DFT results

| compound | space group | case | functional | result |
|---|---|---|---|---|
| monoclinic As3GaIn5P3 | Pm | - | r2SCAN meta-GGA | a 7.274 Å; lattice parameter b 4.188 Å; c 10.28 Å |
| orthorhombic potassium silver zirconium telluride K2Ag2ZrTe4 | C222 | substitutional vanadium on the Zr site, on 1 of 4 sublattice sites | r2SCAN meta-GGA | a 6.467 Å; lattice parameter b 14.65 Å; c 6.453 Å; average nearest-neighbor distance at the 4-coordinate dopant site 2.605 Å; relative change in mean atomic volume -0.824 % |
| L12 Ag3Au | Pm-3m | - | r2SCAN meta-GGA | a 4.110 Å; calculated density 12.46 g/cm³; average nearest-neighbor distance 2.906 Å; mean Au–neighbor distance (12 nearest neighbors) 2.906 Å |
| Mg2Rh5ZnB2 | P4/mbm | Cd substituting for Mg, 1 in 8 | r2SCAN meta-GGA | a 9.352 Å; c 2.908 Å; average nearest-neighbor distance at the 15-coordinate dopant site 2.860 Å; relative change in mean atomic volume 0.473 % |
| CaSc2O4 | Cmcm | - | r2SCAN meta-GGA | a 3.111 Å; lattice parameter b 10.28 Å; c 10.36 Å |
| trigonal Pt2NiCu9 intermetallic | P-3m1 | substitutional Fe on the Pt site (FePt), on 1 of 6 sublattice sites | DFT (PBEsol) | a 5.118 Å; c 6.265 Å; average nearest-neighbor distance at the 12-coordinate dopant site 2.538 Å; relative change in mean atomic volume -0.749 % |
| monoclinic S5Se3Sn3W | Cm | - | r2SCAN meta-GGA | a 12.82 Å; lattice parameter b 7.627 Å; c 7.379 Å |
| Ti2Ir2Co2GaAl | P-4m2 | - | DFT (PBEsol) | a 4.205 Å; c 5.970 Å |
| La2PtAs2 | P63/mmc | Sn substituting for As (6-fold site), 1 in 12 | r2SCAN meta-GGA | a 4.385 Å; c 15.46 Å; average nearest-neighbor distance at the 6-coordinate dopant site 3.216 Å; relative change in mean atomic volume 1.140 % |
| cubic barium iridium nickel oxide Ba2IrNiO6 | Fm-3m | substitutional Co on the Ni site (CoNi), on 1 of 4 sublattice sites | r2SCAN meta-GGA | a 8.044 Å; average nearest-neighbor distance at the 6-coordinate dopant site 2.049 Å; relative change in mean atomic volume -0.111 % |
| hexagonal tungsten sulfide selenide (WSeS) | P-6m2 | substitutional Cl on the S site (ClS), on 1 of 8 sublattice sites | r2SCAN+rVV10 | a 3.247 Å; c 12.83 Å; average nearest-neighbor distance at the 3-coordinate dopant site 2.550 Å; relative change in mean atomic volume 0.647 % |
| monoclinic O8P2SnSr | C2/m | substitutional As on the P site (AsP), on 1 of 6 sublattice sites | HSE06 hybrid DFT | a 8.210 Å; lattice parameter b 5.285 Å; c 7.572 Å; average nearest-neighbor distance at the 4-coordinate dopant site 1.680 Å; relative change in mean atomic volume 1.375 % |
| rhombohedral ordered Mg0.5Zn0.5Sc2Ag | R-3m | - | r2SCAN meta-GGA | a 4.859 Å; c 23.84 Å |
| monoclinic magnesium cadmium oxide Mg2CdO3 | Cc | - | HSE06 hybrid DFT | a 5.774 Å; lattice parameter b 10.06 Å; c 5.740 Å; calculated density 4.400 g/cm³; average nearest-neighbor distance 2.005 Å; angle between the a and c axes of the conventional cell 108.9 deg |
| cubic YGa3 intermetallic | Pm-3m | - | r2SCAN meta-GGA | a 4.246 Å |
| Ag2ZnSiS4 | Pc | Te substituting for S (site 4 of 4), 1 in 16 | HSE06 hybrid DFT | a 6.471 Å; lattice parameter b 6.679 Å; c 10.27 Å; average nearest-neighbor distance at the 4-coordinate dopant site 2.656 Å; relative change in mean atomic volume 2.427 % |